First-principles data

Within HSE06 hybrid DFT, a peroxo species hosting self-trapped holes (charge state +2) in amorphous In-Ga-Zn-O (cation composition 3:2:1) (within a few Å of an O site at E_V, initially d(O–Zn) = 1.89, 1.95 Å and d(O–In) = 2.00 Å) (remark: a learned potential made the glass; not checked against measurements, and a related check on crystals missed; a single hole may be bound too weakly; one site in one model; a lower form of another sort isn't counted) is found to have an effective correlation energy U of -0.92 eV. Within DD-PBE0, a peroxide O-O dimer (self-trapped holes, defect charge +2) in amorphous In-Zn-O (2:1 In:Zn) (on atoms within a few Å of an O site at the top of the valence band, originally bonded to Zn at 1.90 Å, Zn at 2.06 Å, In at 2.19 Å, In at 2.34 Å) (remark: a learned potential made the glass; not checked against measurements, and a related check on crystals missed; a single hole may be bound too weakly; one site in one model) is found to have an effective correlation energy U of -1.06 eV. one N atom replacing one O atom in a-InGaZnO4 (O position, pre-defect bond distances (Å): 1.90 (Ga), 2.13 (Zn), 2.18 (In), 2.25 (In)) was studied in DD-PBE0 (remark: a learned potential made the glass; not checked against measurements, and a related check on crystals missed; a single hole may be bound too weakly; one site in one model), where its effective correlation energy U equals 0.00 eV. a peroxo species hosting self-trapped holes (charge state +2) in amorphous In-Ga-Zn-O (cation composition 10:1:1) (in a few-Å radius around an O site at the VB edge, original nearest neighbors Zn 1.91 Å, In 2.09 Å, In 2.11 Å) was studied in HISS (remark: a learned potential made the glass; not checked against measurements, and a related check on crystals missed; a single hole may be bound too weakly; one site in one model; a lower form of another sort isn't counted), where its effective correlation energy U equals -0.88 eV. Within TASK, H interstitial near the o-Hf0.5Zr0.5O2(100)/a-SiO2 interface (4.0 Å into the orthorhombic Hf0.5Zr0.5O2 from interface 2, bonded to 1 O at charge +1, bonded to 2 Hf + 1 Zr at charge -1) (remark: one site in one model; the H stays a proton, with its electrons on the stack's own atoms; the same calculation in HSE06 missed its lab check) is found to have an effective correlation energy U (charge 0) of -2.24 eV. Within HISS, O_i in a-Ga-Zn-O (Ga:Zn = 1:1) (site whose relaxed q = 0 state is a peroxy group, bonds in Å: first O to Ga 1.91 and Zn 2.00, second O to Ga 1.89 and Zn 2.32) (remark: a learned potential made the glass; not checked against measurements, and a related check on crystals missed; a single hole may be bound too weakly; one site in one model; a lower form of another sort isn't counted) is found to have an effective correlation energy U of -1.29 eV. Ga on Hf's site near the interface of amorphous HfO2 on amorphous InGaZn4O7 (0.7 Å into the amorphous HfO2 from interface 1, at a site bonded to 5 O) was studied in HISS (remark: one site in one model; the same calculation in HSE06 missed its lab check), where its effective correlation energy U (charge 0) equals -0.63 eV. Within r2SCAN meta-GGA, interstitial O2 in amorphous Ga-Zn-O (Ga:Zn = 2:1) (void-adjacent site, q = 0 geometry: triplet O2, d(O–Zn) = 2.44 Å, no metal bond on the second O) (remark: a learned potential made the glass; not checked against measurements, and a related check on crystals missed; one site in one model) is found to have an effective correlation energy U of 0.11 eV. interstitial O in amorphous In-Ga-Zn oxide (In:Ga:Zn = 1:4:1) (at a site where it rests at charge 0 as a peroxide ion, with O bonded to Ga at 1.92 Å, Ga at 1.95 Å, and O bonded to Ga at 2.03 Å, Zn at 2.06 Å) was studied in HISS (remark: a learned potential made the glass; not checked against measurements, and a related check on crystals missed; a single hole may be bound too weakly; one site in one model), where its effective correlation energy U equals -0.67 eV. interstitial O2 in amorphous In-Ga-O (In:Ga = 1:1) (site bordering a void, geometry at charge 0: spin-triplet O2, one O without metal bonds, the other with d(O–In) = 2.44 Å) was studied in HISS (remark: a learned potential made the glass; not checked against measurements, and a related check on crystals missed; one site in one model), where its effective correlation energy U equals 0.91 eV. O interstitial in amorphous In-Ga-Zn-O (In:Ga:Zn = 4:2:3) (at a site where it rests at charge 0 as a peroxide ion, with O bonded to Ga at 1.89 Å, Zn at 2.09 Å, and O bonded to Ga at 2.05 Å, Zn at 2.25 Å, In at 2.40 Å) was studied in r2SCAN meta-GGA (remark: a learned potential made the glass; not checked against measurements, and a related check on crystals missed; a single hole may be bound too weakly; one site in one model), where its effective correlation energy U equals -0.90 eV. N on O's site in amorphous In-Ga oxide (In:Ga = 1:5) (at an O site originally bonded to Ga at 1.83 Å, Ga at 1.95 Å, Ga at 1.95 Å) was studied in HSE06 hybrid DFT (remark: a learned potential made the glass; not checked against measurements, and a related check on crystals missed; a single hole may be bound too weakly; one site in one model), where its effective correlation energy U equals 0.55 eV. Within HISS, O interstitial in amorphous In-Ga-Zn-O (In:Ga:Zn = 5:1:3) (at a site where it rests at charge 0 as a peroxide ion, with O bonded to Zn at 2.02 Å, Zn at 2.03 Å, In at 2.40 Å, and O bonded to In at 2.13 Å, In at 2.14 Å) (remark: a learned potential made the glass; not checked against measurements, and a related check on crystals missed; a single hole may be bound too weakly; one site in one model; includes a lasting rearrangement of the glass) is found to have an effective correlation energy U of -1.11 eV. hydrogen interstitial close to the amorphous HfO2/amorphous In3GaZn2O8 interface (within amorphous HfO2, 0.1 Å off interface 2, attached to 1 O in charge state q = +1, to 1 Hf and 1 In in charge state q = -1) was studied in TASK (remark: one site in one model; its depth differs with its charge; the same calculation in HSE06 missed its lab check), where its effective correlation energy U (charge 0) equals -4.39 eV. Within HISS, an O vacancy near the interfaces of HfO2 over SiO2 on Si(001) (Si(001)/a-SiO2, lower interface (#4), 2.2 Å into the SiO2, bonded to 2 Si) (remark: one site in one model; a nearby site is lower; a lower state of another sort isn't counted; the same calculation in HSE06 missed its lab check) is found to have an effective correlation energy U (charge +1) of 0.42 eV. Within HSE06 (relaxed in HSE06), the O-site N dopant in amorphous InGaZnO (In/Ga/Zn = 2/2/1) (3-fold O site, pre-defect distances 1.82/1.86 Å to Ga and 1.95 Å to Zn) (remark: a learned potential made the glass; not checked against measurements, and a related check on crystals missed; one site in one model) is found to have an effective correlation energy U of 0.80 eV. molecular O2 trapped interstitially in an amorphous In/Ga/Zn oxide, In:Ga:Zn = 4:1:1 (void-adjacent site, q = 0 geometry: triplet O2, d(O–In) = 2.49 Å, no metal bond on the second O) was studied in DD-PBE0 (remark: a learned potential made the glass; not checked against measurements, and a related check on crystals missed; one site in one model; includes a lasting rearrangement of the glass), where its effective correlation energy U equals 0.04 eV. Within HISS, the H interstitial at Si3N4/polar Al0.25Ga0.75N interfaces (3.6 Å into the Al0.25Ga0.75N from interface 1, the metal face, (0001), of Al0.25Ga0.75N against Si3N4, bonded to 1 N at charge +1, bonded to 1 Al + 2 Ga at charge -1) (remark: one site in one model; the H stays a proton, with its electrons on the stack's own atoms; its depth differs with its charge; the same calculation in HSE06 missed its lab check) is found to have an effective correlation energy U (charge 0) of -0.96 eV. Within HSE06 hybrid DFT, O_i in a-In-Zn-O (In:Zn = 1:5) (at a site where it rests at charge 0 as a peroxide ion, with O bonded to In at 2.16 Å, In at 2.21 Å, and O bonded to Zn at 1.97 Å, Zn at 2.00 Å) (remark: a learned potential made the glass; not checked against measurements, and a related check on crystals missed; a single hole may be bound too weakly; one site in one model; a lower form of another sort isn't counted) is found to have an effective correlation energy U of -0.69 eV. substitutional N on the O site in amorphous In-Ga-O (In:Ga = 2:1) (on a fourfold-coordinated O site with In neighbors at 2.12, 2.15, 2.24 and 2.26 Å in the defect-free host) was studied in DD-PBE0 (remark: a learned potential made the glass; not checked against measurements, and a related check on crystals missed; a single hole may be bound too weakly; one site in one model), where its effective correlation energy U equals -0.50 eV. Within HSE06 hybrid DFT, an interstitial O2 molecule in amorphous In-Zn oxide (In:Zn = 5:1) (at a site beside a void where it rests at charge 0 as a triplet O2 molecule, with O bonded to no metal, and O bonded to no metal) (remark: a learned potential made the glass; not checked against measurements, and a related check on crystals missed; one site in one model; includes a lasting rearrangement of the glass) is found to have an effective correlation energy U of 0.18 eV. an interstitial H defect in the near-interface region of a SiO2/4H-SiC(1-100) stack (2.0 Å into the 4H-SiC from interface 1, bonded to 1 C + 1 Si at charge +1, bonded to 1 C at charge -1) was studied in TASK (remark: one site in one model; the same calculation in HSE06 missed its lab check), where its effective correlation energy U (charge 0) equals -0.57 eV. substitutional N on the O site in amorphous In-Ga-O (In:Ga = 1:2) (O site, d(O–Ga) = 1.90, 1.90, 1.97 Å and d(O–In) = 2.54 Å in the defect-free cell) was studied in r2SCAN meta-GGA (remark: a learned potential made the glass; not checked against measurements, and a related check on crystals missed; a single hole may be bound too weakly; one site in one model), where its effective correlation energy U equals -0.48 eV. Within r2SCAN meta-GGA, near-interface V_N, Si3N4 on the polar faces of GaN (4.0 Å into amorphous Si3N4 from interface 2 (N face, (000-1), of GaN), site bonded to 3 Si) (remark: one site in one model; the same calculation in HSE06 missed its lab check) is found to have an effective correlation energy U (charge +1) of 2.33 eV.